Computed values

rVV10 run on Hf2Se3Te in P3m1, neutral Te-on-Se antisite (site 6 of 6), 36-atom cell, from the pure elements finished: E_f = 0.86 eV
r2SCAN meta-GGA run on Ga5 Hf1 Sc2 in No. 107, neutral Sc vacancy, 64-atom cell, chemical potentials of the pure elements (remark: doubtful) finished: E_f = 2.37 eV
PET-MAD-S 1.6 (machine-learned potential) run on Al7 Ca1 Cu2 La2 in No. 12, neutral Cu-on-La antisite defect, 36-atom cell, chemical potentials of the pure elements finished: E_f = 1.88 eV
DFT (PBEsol) run on ordered In0.2Al0.8P in No. 119, neutral Al-on-In antisite defect, 50-atom cell, chemical potentials of the pure elements finished: E_f = -0.83 eV
DFT (PBEsol) run on Mg4 Pd2 Sr1 in No. 136, neutral Mg-on-Pd antisite defect, 28-atom cell, chemical potentials of the pure elements finished: E_f = 1.85 eV
HSE06 hybrid DFT run on Ag1 Br3 Mn1 in No. 12, neutral Mn-on-Ag antisite defect, 30-atom cell, chemical potentials of the pure elements (remark: doubtful: it includes the strain energy of another functional's geometry) finished: E_f = 0.39 eV
PET-OMat-S (machine-learned potential) run on As2 Ga1 In5 P4 in No. 156, neutral As-on-P antisite defect (site 2 of 4), 36-atom cell, chemical potentials of the pure elements finished: E_f = 0.04 eV
PBEsol+D3(BJ) run on In3 S1 Se2 in No. 156, neutral In vacancy (site 1 of 6), 36-atom cell, chemical potentials of the pure elements (remark: doubtful: it includes the strain energy of another functional's geometry) finished: E_f = 3.05 eV
r2SCAN meta-GGA run on ordered Sr1.5Ca0.5Zn in No. 123, neutral Sr vacancy (14-fold site), 24-atom cell, chemical potentials of the pure elements finished: E_f = 2.09 eV
DFT (PBEsol) run on Pd5 Zn1 in No. 189, neutral Pd vacancy (next to 9 Pd and 3 Zn), 36-atom cell, Pd-rich growth conditions finished: E_f = 1.13 eV
r2SCAN+rVV10 run on Co1 Ge1 La1 N1 in No. 129, neutral Co vacancy, 32-atom cell, chemical potentials of the pure elements finished: E_f = 1.43 eV
DFT (PBEsol) run on ordered In0.375Ga0.125Al0.5Sb in No. 6, neutral Sb vacancy (site 3 of 8), 32-atom cell, chemical potentials of the pure elements finished: E_f = 1.96 eV